Simulation summary

Task: estimate the r²SCAN result for Re$_4$S$_4$SeTe$_3$ in R3m (under biaxial strain of -0.5% in the (0001) plane).
Answer: lowest zone-center optical phonon frequency (negative if imaginary) 93.36 cm⁻¹